Simulation summary

When F4 Sn1 in I4/mmm is calculated with HSE, the computed min. direct gap is 5.86 eV.

We ran HSE on Al2 O6 Sr3 in I4/mmm and found that its computed min. direct gap is 3.87 eV. Experimentally, Al2 O6 Sr3 (Pa-3) has a band gap of 6.3 eV.

We ran HSE on Ag1 Ga1 Mg1 Se3 in Cm and found that its computed min. direct gap is 1.36 eV and its computed SOC-corrected band gap is 1.29 eV.

We ran HSE on Ga1 O6 Sc3 in R-3 and found that its computed min. direct gap is 6.37 eV and its computed SOC-corrected band gap is 6.26 eV.

We ran HSE on Ba1 Cd1 F1 P1 in P4/nmm and found that its computed min. direct gap is 1.86 eV.

When Ba3 Ni1 O9 Os1 Ru1 in P-3m1 is calculated with r²SCAN, the computed min. direct gap is 0.74 eV.

When Cd2 Mg2 Se1 Te3 in Cmm2 is calculated with HSE, the computed min. direct gap is 2.20 eV.

We ran HSE on cubic BAs in F-43m and found that its computed min. direct gap is 4.11 eV. Measurements on it find a smallest direct gap of 4.12 eV (298 K, ellipsometry).